Simulation summary

PBEsol run on corundum-type Lu2S3, [11-20] axis strained uniaxially by +2% finished: harmonic mean of the directional hole effective masses = 0.480 m_e, E(ε) − E(0) = 2.027 meV per atom, uniaxial stress (tension positive) = 1.494 GPa